Simulation summary

Within DFT (r2SCAN), a (001) slab of titanium tantalum carbide Ti8Ta3C11 (I4/mmm, #139) (slab: large) is found to have an adsorption energy of H by r2SCAN of 0.43 eV. A (001) slab of AlTi2GeSi2 (Amm2, #38) (slab: large) was studied in DFT (r2SCAN), where its adsorption energy of H by r2SCAN equals -0.19 eV. Within DFT (r2SCAN), the (0001) surface of Ta3MoS6 (P6322) (slab: large) is found to have an adsorption energy of H by r2SCAN of -0.50 eV. Cu5Sn4 intermetallic (Pmm2, #25) (slab: large) was studied in DFT (r2SCAN), where its adsorption energy of H by r2SCAN equals 0.08 eV.